DFT results

Compound; Space group; Case; Theory; Workfunction [eV]; measured
Fe3InGe2; #191; (30-31) surface plane; DFT (r2SCAN); 4.4; -
Pd8Ga2Te; #74; (1 3 0) surface plane; DFT (r2SCAN); 4.7; -
La3Pt4Zn4; #71; (1 2 1) surface plane; DFT (r2SCAN); 3.5; -
MgHf3N4; #12; (3 1 -1) surface plane; DFT (r2SCAN); 1.9; -
CdSn2As2; #166; (01-15) surface plane; RPBE; 4.1; -
Ta2Mo3Si; #194; (21-30) surface plane; r²SCAN+rVV10; 4.0; -
D019 Ti3Ga; -; (10-10) surface plane; DFT (r2SCAN); 4.1; -
Fe2Rh5Si; #55; (1 0 0) surface plane; DFT (r2SCAN); 4.3; -
V (vanadium); #229; (4 1 1) surface plane; DFT (r2SCAN); 3.8; V (Im-3m): work function 4.3 eV (bulk)
Cu5Au4Al; #83; (1 0 0) surface plane; DFT (r2SCAN); 4.6; -
YUPd6; P4/mmm; (111) surface; DFT (r2SCAN); 3.8; -
CeSiO; #166; (10-14) surface plane; DFT (r2SCAN); 3.5; -
YNiIn2; Cmcm; (130) surface, no spin; DFT (r2SCAN); 3.8; -
Sc4Ni3Ir; Im-3m; (211) surface, no spin; DFT (r2SCAN); 3.4; -
Y2Bi2O; #12; (2 0 -1) surface plane; r²SCAN+rVV10; 4.9; -
SrRu2B2; #70; (1 0 1) surface plane; DFT (r2SCAN); 3.1; -
TiNbAs; #62; (1 1 2) surface plane; DFT (r2SCAN); 3.9; -
hcp thulium; #194; (0001) surface plane; DFT (r2SCAN); 3.4; Tm (hcp, P63/mmc): work function 3.12 eV (thermionic)
VRh2Be; #225; (2 1 1) surface plane; DFT (r2SCAN); 4.3; -
Heusler Co2MnSb; Fm-3m; (331) surface; DFT (r2SCAN); 4.2; -
CeRu2CP; #63; (1 1 0) surface plane; r²SCAN+rVV10; 2.1; -
ThWSi2; #62; (1 1 2) surface plane; r²SCAN+rVV10; 4.1; -
ZrNi4Zn; #216; (1 0 0) surface plane, spin-unpolarized; RPBE; 4.5; -
Sc4P3Te; #166; (01-18) surface plane; DFT (r2SCAN); 3.7; -